Computed values

monoclinic ZrO₂ (P2₁/c, monoclinic), gallium-on-zirconium substitution next to a chlorine-on-oxygen substitution, charge -1, spin 1/2, on the O site with 3 Zr at a mean 2.09 Å, about C1 symmetry, nucleus: Zr with 7 O at 2.05 to 2.30 Å, 5.64 Å from the atom with the most spin
functional: PBEsol on HSE06 geometries
remark: this charge is never the stable one
net spin on the atom (in its Voronoi cell): 0.011 electrons

amorphous Si3N4 with 4.3 NH2 and 4.3 NH per nm², etch step (*N)2SiF2 + HF(g) → (*N)SiF3 + *NH (HF breaking the Si-N back bond; once the site has reacted with 1 HF), at the Si that starts bonded to F at 1.59, F at 1.60, N at 1.72 and N at 1.73 Å, whose 1.72 Å bond breaks, 1.16 nm² cell
functional: r2SCAN+rVV10
remark: one patch of a glass that a learned potential made; one site of one small amorphous model; the surface is metastable, as it has a lower form
Hirshfeld charge of the reacting Si atom (at the transition state): 0.55 e
Hirshfeld charge of the reacting F atom (at the transition state): -0.27 e
Hirshfeld charge of the reacting H atom (at the transition state): 0.09 e